DFT results

Calculations on WMoSi₄ [Cmmm] with PBE yield a formation energy of -0.42 eV per atom.
With PBEsol, we obtain for MgZnAl4O8 [F-43m] (remark: doubtful) a hole mass (harmonic mean over directions) of 1.066 m_e.
Calculations on Si₅GeSn₄ [Cm] with MACE-MPA-0 (machine-learned potential) yield a shear modulus (Hill average) of 25.40 GPa, a Young's modulus (Hill average) of 66.99 GPa, a Poisson's ratio (Hill average) of 0.319 and a Vickers hardness (empirical estimate) of 3.835 GPa.
Calculations on a two-dimensional structure of 4H-cadmium diiodide [P6₃mc] (2L) with LDA yield a hole mass (harmonic mean over directions) of 0.573 m_e.
With LDA, we obtain for Sc₄Ir₇Si₆ [Im-3m] a density of states within about 0.4 eV of the Fermi level of 0.444 states/eV per atom.
Calculations on the (010) surface of GeSiO4 [Cmmm] (6.2 Å film) with LDA yield an ionization potential of 8.31 eV.
With PBEsol, we obtain for SiGe [Cm] a lattice constant a of 10.93 Å, a lattice constant b of 3.919 Å and a lattice constant c of 12.94 Å.
With HSE06@PBE, we obtain for the (11-20) surface plane of CdZnTe₂ [R3m] (d_slab = 4.5 Å) an ionization potential of 5.92 eV.